Simulation summary

monoclinic HfO2 in P21/c, Nb on Hf's site next to a vacancy of O, charge 0, spin 1/2, on the O site with 4 Hf at a mean 2.20 Å, about C1 symmetry, nucleus: Hf with 7 O at 2.04 to 2.26 Å, 3.32 Å from the atom with the most spin / PBEsol on HSE06 geometries (remark: hardly checked against measurements for such a metal; the isotropic part lacks core polarization) / isotropic ¹⁷⁷Hf hyperfine coupling a: 6.23 MHz / axial ¹⁷⁷Hf hyperfine coupling b (A∥ = a + 2b): 0.27 MHz